DFT results

When AgK<sub>3</sub> (Fm-3m) is calculated with r²SCAN, the Ag 4d projected DOS at the Fermi level (states/eV per Ag atom) is 0.007.
We ran r²SCAN on Nb<sub>7</sub>Zr (R-3m) and found that its Zr 4d projected DOS at the Fermi level (states/eV per Zr atom) is 1.52 and its Nb 4d projected DOS at the Fermi level (states/eV per Nb atom) is 1.31.